DFT results

Formula & Symmetry & System & Functional & Volume [Å³ per atom] \\
\hline
PtNi$_{3}$Si$_{4}$ & Pm & -1.5% (100) biaxial strain & PET-OMat-S (machine-learned potential) & 12.8 \\